Calculations on LaNa3Te3 (R-3) with DFT (PBEsol) yield an E<sub>onset</sub> (α = 10 μm⁻¹) of 2.575 eV, a reflectivity at 589 nm of 26.12 %, a refractive index at a wavelength of 589 nm of 3.091, an imaginary part of the refractive index at 589 nm of 0.006, a refractive index at a wavelength of 193 nm of 1.155 and an imaginary part of the refractive index at 193 nm of 1.638. Calculations on orthorhombic K<sub>2</sub>Au<sub>2</sub>HfTe<sub>4</sub> (C222) with HSE06 hybrid DFT yield an E<sub>onset</sub> (α = 10 μm⁻¹) of 2.262 eV, a reflectivity at 589 nm of 29.70 %, a refractive index at a wavelength of 589 nm of 3.371, an imaginary part of the refractive index at 589 nm of 0.270, a refractive index at a wavelength of 193 nm of 2.020 and an imaginary part of the refractive index at 193 nm of 1.361. Calculations on trigonal RbMgIrCl<sub>6</sub> (P312) with DD-r2SCANH yield an E<sub>onset</sub> (α = 10 μm⁻¹) of 5.780 eV, a reflectivity at 589 nm of 6.922 %, a refractive index at a wavelength of 589 nm of 1.714, an imaginary part of the refractive index at 589 nm of 0.000, a refractive index at a wavelength of 193 nm of 1.871 and an imaginary part of the refractive index at 193 nm of 0.005. With mBJ, we obtain for monoclinic InAl<sub>2</sub>As<sub>3</sub> (Cm) (Cm order) an E<sub>onset</sub> (α = 10 μm⁻¹) of 2.855 eV, a reflectivity at 589 nm of 29.87 %, a refractive index at a wavelength of 589 nm of 3.409, an imaginary part of the refractive index at 589 nm of 0.077, a refractive index at a wavelength of 193 nm of 1.365 and an imaginary part of the refractive index at 193 nm of 2.644. Calculations on rhombohedral In<sub>2</sub>Al<sub>5</sub>P<sub>6</sub>As (R3m) with LAK yield an E<sub>onset</sub> (α = 10 μm⁻¹) of 3.446 eV, a reflectivity at 589 nm of 24.45 %, a refractive index at a wavelength of 589 nm of 2.957, an imaginary part of the refractive index at 589 nm of 0.000, a refractive index at a wavelength of 193 nm of 1.820 and an imaginary part of the refractive index at 193 nm of 2.796. Calculations on cubic K<sub>3</sub>SF (Pm-3m) with GW (G₀W₀@r2SCAN) yield an E<sub>onset</sub> (α = 10 μm⁻¹) of 5.210 eV, a reflectivity at 589 nm of 6.842 %, a refractive index at a wavelength of 589 nm of 1.708, an imaginary part of the refractive index at 589 nm of 0.000, a refractive index at a wavelength of 193 nm of 2.228 and an imaginary part of the refractive index at 193 nm of 0.619. Calculations on trigonal HgPbS (P3m1) with v2-sregTM yield an E<sub>onset</sub> (α = 10 μm⁻¹) of 1.335 eV, a reflectivity at 589 nm of 46.82 %, a refractive index at a wavelength of 589 nm of 4.483, an imaginary part of the refractive index at 589 nm of 1.913, a refractive index at a wavelength of 193 nm of 0.712 and an imaginary part of the refractive index at 193 nm of 1.622. With HSE06+D3, we obtain for tetragonal O (oxygen) (P4<sub>2</sub>/mnm) (at 4 GPa) an E<sub>onset</sub> (α = 10 μm⁻¹) of 7.870 eV, a reflectivity at 589 nm of 3.071 %, a refractive index at a wavelength of 589 nm of 1.425, an imaginary part of the refractive index at 589 nm of 0.000, a refractive index at a wavelength of 193 nm of 1.576 and an imaginary part of the refractive index at 193 nm of 0.000. Measurements on O2 (solid) at ambient pressure find a refractive index of 1.25 (4 K). With rSCAN, we obtain for cubic Cs<sub>2</sub>AgRhCl<sub>6</sub> (Fm-3m) an E<sub>onset</sub> (α = 10 μm⁻¹) of 2.230 eV, a reflectivity at 589 nm of 27.03 %, a refractive index at a wavelength of 589 nm of 3.162, an imaginary part of the refractive index at 589 nm of 0.095, a refractive index at a wavelength of 193 nm of 1.524 and an imaginary part of the refractive index at 193 nm of 0.131. Calculations on SnSi5N8 (Pm) (+4.5% shear strain between [010] and [001]) with r2SCAN meta-GGA yield an E<sub>onset</sub> (α = 10 μm⁻¹) of 4.864 eV, a reflectivity at 589 nm of 12.68 %, a refractive index at a wavelength of 589 nm of 2.106, an imaginary part of the refractive index at 589 nm of 0.000, a refractive index at a wavelength of 193 nm of 2.518 and an imaginary part of the refractive index at 193 nm of 0.433. With r2SCAN meta-GGA, we obtain for tetragonal ordered In<sub>0.5</sub>Ga<sub>0.375</sub>Al<sub>0.125</sub>As (P-4m2) an E<sub>onset</sub> (α = 10 μm⁻¹) of 1.913 eV and an imaginary part of the refractive index at 193 nm of 2.556. With HSE06 hybrid DFT, we obtain for orthorhombic Sb<sub>2</sub>S<sub>2</sub>Se (Immm) (remark: doubtful) an E<sub>onset</sub> (α = 10 μm⁻¹) of 0.866 eV, a reflectivity at 589 nm of 53.46 %, a refractive index at a wavelength of 589 nm of 5.013, an imaginary part of the refractive index at 589 nm of 2.632, a refractive index at a wavelength of 193 nm of 0.917 and an imaginary part of the refractive index at 193 nm of 1.526.